Computed values

Crystal; Theory; Distance from the centre of the largest interstitial void to the nearest atomic nucleus [Å]
Σ5 (670)_1/(9-20)_2 ATGB (rotation axis [001]) in FCC Ir; r²SCAN; 2.24